At the DFT-HSE06 level, ZnCdK$_2$F$_6$ [Fm$\bar{3}$m, No. 225] shows a calculated least direct gap of 5.60 eV.